Simulation summary

ωB97M-V/SMD//B3LYP-D4 gives the second intermediate in the aqueous cleavage of the Si-O bond of Si(OH)2F-OSiH3 (a cluster model of SiO2) by HF2⁻ (4 further explicit waters, etchant at 1 mol/L, associative path; at this point: adduct) a WBI of the Si–O bond to the leaving group of 0.35, an IAO atomic charge at the Si centre of 1.97 e and an IAO partial charge of the leaving oxygen atom of -0.86 e. ωB97M-V/SMD//B3LYP-D4 predicts that the initial intermediate in aqueous-phase Si–O bond breaking by OH⁻ in the SiF3–OSiH3 cluster model of SiO2 (2 further explicit waters, etchant at 1 mol/L, associative path; at this point: adduct) has a WBI of the Si–O bond to the leaving group of 0.66, an IAO atomic charge at the Si centre of 2.00 e and an IAO partial charge of the leaving oxygen atom of -1.02 e. ωB97M-V/SMD//B3LYP-D4 predicts that the first transition state in the aqueous cleavage of the Si-O bond of Si(NH2)2(OH)-OSiH3 (a cluster model of silicon oxynitride) by HO2⁻ (keeping its O-O bond) (3 further explicit waters, etchant at 1 mol/L, associative path; at this point: Si-O forms and H transfer) has a WBI of the Si–O bond to the leaving group of 0.60, an IAO atomic charge at the Si centre of 1.79 e, an IAO partial charge of the leaving oxygen atom of -1.04 e and a bond order (Wiberg) of the nascent Si–O bond of 0.27. ωB97M-V/SMD//B3LYP-D4 predicts that the third intermediate in the aqueous cleavage of the Si-O bond of Si(NH2)3-OSiH3 (a cluster model of silicon oxynitride) by HF with H3PO4 (3 further explicit waters, etchant at 1 mol/L, its parts already together, associative path; at this point: adduct) has a WBI of the Si–O bond to the leaving group of 0.75, an IAO atomic charge at the Si centre of 1.90 e, an IAO partial charge of the leaving oxygen atom of -1.01 e and a bond order (Wiberg) of the new Si–F linkage of 0.63. ωB97M-V/SMD//B3LYP-D4 predicts that the second intermediate in the aqueous cleavage of the Si-O bond of Si(OH)F2-OH by HF2⁻ with NH4⁺ (3 further explicit waters, etchant at 1 mol/L, its parts already together, associative path; at this point: adduct) has a WBI of the Si–O bond to the leaving group of 0.58, an IAO atomic charge at the Si centre of 2.03 e and an IAO partial charge of the leaving oxygen atom of -0.75 e. ωB97M-V/SMD//B3LYP-D4 gives the first intermediate in the aqueous cleavage of the Si-O bond of Si(OH)3-OHf(OH)3 (a cluster model of a silicate of Hf) by H3PO4 (3 further explicit waters, etchant at 1 mol/L, associative path; at this point: adduct) a WBI of the Si–O bond to the leaving group of 0.77, an IAO atomic charge at the Si centre of 1.87 e and an IAO partial charge of the leaving oxygen atom of -0.97 e. ωB97M-V/SMD//B3LYP-D4 predicts that the first intermediate in the aqueous cleavage of the Si-O bond of Si(OSiH3)2(O⁻)-OSiH3 (a cluster model of SiO2 in an alkali) by HF with H3O⁺ (3 further explicit waters, etchant at 1 mol/L, its parts already together, associative path; at this point: adduct) has a WBI of the Si–O bond to the leaving group of 0.52, an IAO atomic charge at the Si centre of 1.89 e, an IAO partial charge of the leaving oxygen atom of -0.98 e and a bond order (Wiberg) of the new Si–F linkage of 0.46. ωB97M-V/SMD//B3LYP-D4 gives the second intermediate in the aqueous cleavage of the Si-O bond of Si(CH2OH)(OH)2-OSiH3 (a cluster model of a low-k film or a silane's monolayer) by H3PO4 (3 further explicit waters, etchant at 1 mol/L, associative path; at this point: adduct) a WBI of the Si–O bond to the leaving group of 0.34, an IAO atomic charge at the Si centre of 1.75 e and an IAO partial charge of the leaving oxygen atom of -0.85 e. ωB97M-V/SMD//B3LYP-D4 gives the second transition state in the aqueous cleavage of the Si-O bond of Si(CH3)2-O in the ring Si(CH3)2O(SiH2O) (a cluster model of a low-k organosilicate) by acid hydrolysis with H3O⁺ (3 further explicit waters, etchant at 1 mol/L, associative path; at this point: Si-O breaks and H transfer) a WBI of the Si–O bond to the leaving group of 0.36, an IAO atomic charge at the Si centre of 1.66 e and an IAO partial charge of the leaving oxygen atom of -0.93 e. ωB97M-V/SMD//B3LYP-D4 predicts that the first intermediate in the aqueous cleavage of the Si-O bond of SiF3-OH by water (helped by H3PO4) (3 further explicit waters, etchant at 1 mol/L, associative path; at this point: adduct) has a WBI of the Si–O bond to the leaving group of 0.71, an IAO atomic charge at the Si centre of 2.04 e and an IAO partial charge of the leaving oxygen atom of -0.88 e. ωB97M-V/SMD//B3LYP-D4 predicts that the first transition state in the aqueous cleavage of the Si-O bond of Si(CH3)2(OH)-OSi(OH)3 (a cluster model of a low-k organosilicate) by two HF (3 further explicit waters, etchant at 1 mol/L, its parts already together, associative path; at this point: Si-F forms) has a WBI of the Si–O bond to the leaving group of 0.73, an IAO atomic charge at the Si centre of 1.70 e, an IAO partial charge of the leaving oxygen atom of -1.00 e and a bond order (Wiberg) of the nascent Si–F bond of 0.12. ωB97M-V/SMD//B3LYP-D4 gives the first intermediate in the aqueous cleavage of the Si-O bond of SiH(SiH3)2-OH (a cluster model of silicon) by water (3 further explicit waters, in pure water, associative path; at this point: adduct) a WBI of the Si–O bond to the leaving group of 0.60, an IAO atomic charge at the Si centre of 0.79 e and an IAO partial charge of the leaving oxygen atom of -0.82 e. ωB97M-V/SMD//B3LYP-D4 gives the INT3 species formed when aqueous HF cleaves the Si-O bond of the SiO2 cluster model Si(OH)2F-OSi(OH)3 (1 further explicit water, etchant at 1 mol/L, associative path; at this point: adduct) a WBI of the Si–O bond to the leaving group of 0.34, an IAO atomic charge at the Si centre of 1.99 e and an IAO partial charge of the leaving oxygen atom of -0.86 e. ωB97M-V/SMD//B3LYP-D4 gives the intermediate in the aqueous cleavage of the Si-O bond of Si(OH)3-OPO(OH)2 (a cluster model of phosphosilicate glass) by HO2⁻ (keeping its O-O bond) (3 further explicit waters, etchant at 1 mol/L, associative path; at this point: adduct) a WBI of the Si–O bond to the leaving group of 0.47, an IAO atomic charge at the Si centre of 1.86 e and an IAO partial charge of the leaving oxygen atom of -0.99 e. ωB97M-V/SMD//B3LYP-D4 predicts that the second transition state in the aqueous cleavage of the Si-O bond of SiF3-OAl(OH)2(H2O) (a cluster model of a silicate of Al) by acid hydrolysis with H3O⁺ (3 further explicit waters, etchant at 1 mol/L, associative path; at this point: 2 H transfers) has a WBI of the Si–O bond to the leaving group of 0.69, an IAO atomic charge at the Si centre of 2.00 e and an IAO partial charge of the leaving oxygen atom of -0.98 e.